- LaCl3(10-10), reaction La(SCH3)2* + Cl* + CH3SH(g) → La(SCH3)3* + HCl(g) at a top La atom (originally bonded to 8 Cl), 1.96 nm² cell: r2SCAN+rVV10 (remark: not checked against measurements) ΔE of ligand uptake 0.47 eV
- intermediate of the gas-phase protolysis Ti(N(CH3)2)2Cl2 + N2H4 → Ti(N(CH3)2)2(NH2NH)Cl + HCl, singlet spin state, no reacting bonds other than H–N (old) and Ti–N (new): ωB97X-D3(BJ) H–Cl distance (bond formed in the reaction) 2.01 Å, bond order (Mayer) of the H–Cl bond formed on going from reactants to products 0.26